First-principles data

palladium mercury phosphide (Pd₅HgP) (P4/mmm, no. 123), Au_Hg center, 1 out of 4 / LDA (VWN) / density of electronic states g(E) within roughly 0.4 eV on either side of the Fermi level 0.478 states/eV per atom
barium gallium antimonide (Ba₆GaSb₂) (P31m, no. 157), neutral Gaᵢ center, 27 atoms per supercell / HSE06 / density of electronic states g(E) within roughly 0.4 eV on either side of the Fermi level 0.530 states/eV per atom
silver copper selenide (AgCu₈Se₆) (R3̄, no. 148) / r²SCAN / density of electronic states g(E) within roughly 0.4 eV on either side of the Fermi level 0.545 states/eV per atom
intermetallic Ti₃PdPt₂In₃ (P6̄, no. 174) / PBEsol / density of electronic states g(E) within roughly 0.4 eV on either side of the Fermi level 0.685 states/eV per atom / spin polarization P close to the Fermi level 6.12 % / highest zone-center phonon frequency of the computed cell 233.7 1/cm / largest atomic spin magnetic moment 0.290 μB
C15 TaV2 (Fd-3m), Sc substituting for Ta, 1 in 8 / HSE12 / density of electronic states g(E) within roughly 0.4 eV on either side of the Fermi level 0.825 states/eV per atom
calcium ruthenium oxide (Ca₂Ru₂O₇) (Imma, no. 74), neutral Caᵢ center, 44 atoms per supercell / PBEsol (remark: doubtful) / density of electronic states g(E) within roughly 0.4 eV on either side of the Fermi level 0.426 states/eV per atom / spin polarization P close to the Fermi level 5.14 % / M_tot per cell 4.484 μB / largest atomic spin magnetic moment 1.200 μB
YMo₂Si₂C (P4/mmm, no. 123), neutral Yᵢ center, 48 atoms per supercell / SOGGA / density of electronic states g(E) within roughly 0.4 eV on either side of the Fermi level 0.542 states/eV per atom
intermetallic Sc₃ZrCo₈ (R3m, no. 160), Hf_Sc center (next to 12 Co, 1 Sc and 3 Zr), 1 out of 9 / r²SCAN+rVV10 / density of electronic states g(E) within roughly 0.4 eV on either side of the Fermi level 1.240 states/eV per atom